Crystal & Functional & Shortest Mo-N distance (adsorbate Mo, surface N) [Å] & Shortest bond from adsorbate Mo to surface Mo [Å] & Shortest I-Mo distance (adsorbate I, surface Mo) [Å] & r(Mo–I) within the adsorbate [Å] \\
\hline
MoI adsorbate on the mixed molybdenum/nitrogen termination of beta-Mo₂N(001) & rev-vdW-DF2 & 2.02 & 2.22 & 2.97 & 2.87 \\